First-principles data

According to r2SCAN+rVV10, H2S precursor or reactant on an unpassivated α-Al2O3(1-102) surface (coverage 0.82 per nm², intact) (remark: at best metastable, as a reacted form is lower in r2SCAN+rVV10) has a shortest adsorbate–surface S–Al distance of 2.49 angstrom and a largest change in S-H bond length on adsorption of 0.005 angstrom.

At the rev-vdW-DF2 level, ethanethiol inhibitor adsorbed on uncovered Al(111) (coverage 0.91 per nm², intact) shows a shortest adsorbate–surface S–Al distance of 2.64 angstrom.